Calculated properties

compound, space group, case, functional, remark, result, lab value
Hf3Ti2Se9Te, "P3m1, No. 156", "Nb(Hf) (site 1 of 3), 1 in 9", LDA, -, DOS near E_F (about ±0.4 eV) 0.343 states/eV per atom, -
gamma-Nb4N3, "I4/mmm, No. 139", "Pb(Nb) (5-fold site), 5% Pb", PBEsol, -, unit-cell edge length a 4.401 Å; lattice parameter c 8.599 Å; mean distance between the dopant and its 5 nearest neighbours 2.473 Å; relative change in volume per atom 1.985 %, -
(010) Y2S3 surface, "Pnma, No. 62", 3.8 Å film, LDA, -, calculated energy band gap 2.64 eV, "bulk Y2S3 (monoclinic, P21/m): band gap 2.58 eV"
Ti2Rh3, -, "(001) film, about 8 Å thick", PBEsol, -, E_vac − E_F 4.49 eV, -
(100) Y3Ni2Si2 surface, "Immm, No. 71", 6.0 Å film, r2SCAN+rVV10, -, E_surf 1.74 J/m^2, -
Hf3S3Se2Te, -, "S(Se)⁰ (site 1 of 2) in a sheet, 27-atom cell", HSE06, -, calculated width of the largest electronic gap close to E_F 0.804 eV; calculated gap between the highest occupied and lowest unoccupied levels 0.804 eV, -
UAs, Pm-3m, "neutral As vacancy, 32-atom cell, As-rich", r2SCAN, -, formation energy E_f 2.42 eV, -
Ta2N, P-31m, "W substituting for Ta, 1 in 18", vdW-DF3-opt2, doubtful: it includes the strain energy of another functional's geometry, ΔE_sub 1.27 eV, -